Calculated properties

When SnPtMg [P6₃mc] is calculated with DFT (r2SCAN), the formation enthalpy is -0.59 eV/atom.
When Sn₃RhTc₂Pa₃ [P6̄2m] is calculated with DFT (r2SCAN), the formation enthalpy is -0.52 eV/atom.
When LiGe₂Br₅ [Cm] is calculated with r²SCAN+rVV10, the formation enthalpy is -0.82 eV/atom.
We ran r²SCAN+rVV10 on TiZr₂S₃Cl₃ [Pmmn] and found that its formation enthalpy is -1.93 eV/atom.
We ran DFT (PBEsol) on RuCo₂VTaHfSrSb₄ [R3m] and found that its formation enthalpy is -0.53 eV/atom.
We ran r²SCAN+U on HgCu₂Rb₄O₄ [P2₁/c] and found that its formation enthalpy is -1.12 eV/atom.
We ran HSE06+D3 on SbICl2 [Pnma] and found that its formation enthalpy is -0.75 eV/atom.
When MgO₂ [Pnnm] is calculated with DFT (r2SCAN), the formation enthalpy is -1.84 eV/atom. Experimentally, MgO2 (Pa-3) has a formation enthalpy of -148.9 kcal/mol, or -2.152 eV/atom (298 K).